- α-lithium aluminum oxide: r2SCAN meta-GGA density 3.43 g/cm³, energy above competing phases -86 meV/atom, cohesive energy 5.68 eV/atom; vs experiment: density 3.41 g/cm³ (α)
- Zn(NH2)2 (I-42d, tetragonal): r2SCAN meta-GGA net moment 0.0 μB/atom